{"formula": "Ba2CdBi2", "sg": "Cmc21", "xc": "r2SCAN+rVV10", "nearest neighbours (Cd–Bi) [Å]": 2.99, "nearest neighbours (Ba–Bi) [Å]": 3.43}
{"formula": "monoclinic C17H10BrNO4", "sg": "#4", "xc": "r2SCAN+rVV10", "nearest neighbours (C–H) [Å]": 1.08, "nearest neighbours (C–O) [Å]": 1.21, "nearest neighbours (O–N) [Å]": 1.22, "nearest neighbours (C–C) [Å]": 1.39, "nearest neighbours (C–Br) [Å]": 1.90}
{"formula": "Y2Ru5ZnB2", "sg": "P4/mbm", "xc": "r2SCAN", "nearest neighbours (Ru–B) [Å]": 2.22, "nearest neighbours (Ru–Zn) [Å]": 2.67, "nearest neighbours (Y–B) [Å]": 2.69}
{"formula": "orthorhombic CrCoAl12", "sg": "#38", "xc": "r2SCAN", "nearest neighbours (Co–Al) [Å]": 2.42, "nearest neighbours (Cr–Al) [Å]": 2.46}
{"formula": "tetragonal CaCo2BP", "sg": "#107", "xc": "r2SCAN", "nearest neighbours (Co–B) [Å]": 1.99, "nearest neighbours (Co–P) [Å]": 2.16, "nearest neighbours (Ca–P) [Å]": 2.96}
{"formula": "monoclinic MgMn4Cr2O12", "sg": "#5", "xc": "r2SCAN+U+rVV10", "nearest neighbours (Mn–O) [Å]": 1.87, "nearest neighbours (Cr–O) [Å]": 1.93, "nearest neighbours (Mg–O) [Å]": 2.15}
{"formula": "La2Pd5Zn2", "sg": "P4/mmm", "xc": "r2SCAN", "nearest neighbours (Pd–Zn) [Å]": 2.51, "nearest neighbours (Zn–Zn) [Å]": 2.51, "nearest neighbours (La–Pd) [Å]": 2.99, "nearest neighbours (Pd–Pd) [Å]": 2.99, "nearest neighbours (La–Zn) [Å]": 3.27}
{"formula": "monoclinic RbCoTaS3", "sg": "#11", "xc": "r2SCAN", "nearest neighbours (Co–S) [Å]": 2.24, "nearest neighbours (Ta–S) [Å]": 2.39, "nearest neighbours (Rb–S) [Å]": 3.25}
{"formula": "Ba2AuP3", "sg": "P21/c", "xc": "r2SCAN+rVV10", "nearest neighbours (P–P) [Å]": 2.21, "nearest neighbours (Au–P) [Å]": 2.43, "nearest neighbours (Ba–P) [Å]": 3.20}
{"formula": "orthorhombic Na5InO4", "sg": "#59", "xc": "r2SCAN", "nearest neighbours (In–O) [Å]": 2.07, "nearest neighbours (Na–O) [Å]": 2.29}
{"formula": "hexagonal SrAg3Zn", "sg": "#194", "xc": "r2SCAN", "nearest neighbours (Ag–Zn) [Å]": 2.64, "nearest neighbours (Sr–Ag) [Å]": 3.31}
{"formula": "monoclinic BaSiO3", "sg": "#15", "xc": "r2SCAN", "nearest neighbours (Si–O) [Å]": 1.59, "nearest neighbours (Ba–O) [Å]": 2.66}
{"formula": "orthorhombic UWO5", "sg": "#17", "xc": "r2SCAN+U", "nearest neighbours (W–O) [Å]": 1.73, "nearest neighbours (U–O) [Å]": 2.05}
{"formula": "orthorhombic Ba2Zn3Ga5", "sg": "#72", "xc": "r2SCAN", "nearest neighbours (Zn–Ga) [Å]": 2.63, "nearest neighbours (Ga–Ga) [Å]": 2.64, "nearest neighbours (Ba–Ga) [Å]": 3.43}
{"formula": "tetragonal La3Ti2N6", "sg": "#139", "xc": "r2SCAN", "nearest neighbours (Ti–N) [Å]": 1.89, "nearest neighbours (La–N) [Å]": 2.49}
{"formula": "rhombohedral CaPuO4", "sg": "#166", "xc": "r2SCAN+U", "nearest neighbours (Pu–O) [Å]": 1.94, "nearest neighbours (Ca–O) [Å]": 2.39}